DFT results

AlNi5(010) (Pmmn), film thickness 11.1 Å by HSE -> computed electronic band gap 0.0 eV
Al5Ni2Co2Ru(11-20) (Cm), film thickness 6.1 Å by PBEsol+DMFT -> long-time d-shell moment in the paramagnet (maximum over sites) 0.417 μB, largest equal-time local magnetic moment of any d shell 1.428 μB, quasiparticle mass enhancement 1.458
SnInCu2(001) (Pmmn), film thickness 14.3 Å by HSE -> computed electronic band gap 0.0 eV
AlAg7(100) (I4/mmm), film thickness 8.1 Å by HSE -> DOS near EF (about ±0.2 eV) 0.308 states/eV per atom
Rh2AgSn4 (R-3m), (10-11) surface, 3.6 Å film by PBEsol+DMFT -> long-time d-shell moment in the paramagnet (maximum over sites) 0.056 μB, largest equal-time local magnetic moment of any d shell 1.123 μB, quasiparticle mass enhancement 1.046
Cu3Ti5 (P4/mmm), neutral Ti_Cu defect (site 2 of 2), 32-atom simulation cell by r²SCAN -> DOS near EF (about ±0.4 eV) 0.866 states/eV per atom
Fe4Pt3Pd2 (C2/m) by r²SCAN -> volume 14 Å3/atom
Rh2CoSe2S2 (Imma) by BEEF-vdW -> DOS near EF (about ±0.4 eV) 0.651 states/eV per atom
YRhNiB2C (I-4m2), neutral Rh-on-Ni antisite, 30-atom cell by GGA-PBEsol -> DOS near EF (about ±0.4 eV) 0.235 states/eV per atom
InScRb2Cl6 (R-3), neutral H_i defect, 30-atom simulation cell by r2SCAN+D3(BJ)-ATM (remark: doubtful: the result may have an error that comes from the set-up or the analysis) -> largest atomic spin magnetic moment 0.167 μB
TiTaSi (P4/nmm), (100) surface, 10.7 Å film by r²SCAN -> work function Φ 4.1 eV
Zn3RhLa2 (Pmm2) by GGA-PBEsol -> DOS near EF (about ±0.4 eV) 0.727 states/eV per atom
AlTi4SiN2(11-20) (P-6m2), film thickness 5.9 Å by HSE12s -> computed electronic band gap 0.0 eV
Ti5O9 (P-1), Ca substituting for Ti (site 5 of 6), 1 in 10 by PBEsol+DMFT -> long-time d-shell moment in the paramagnet (maximum over sites) 0.834 μB, largest equal-time local magnetic moment of any d shell 1.395 μB
TiNiAl6 (C2/m), (010) surface, 7.8 Å film by r²SCAN -> computed electronic band gap 0.0 eV
RhSn2 (I4/mcm) by GGA-PBEsol -> ΔEf -0.5 eV atom⁻¹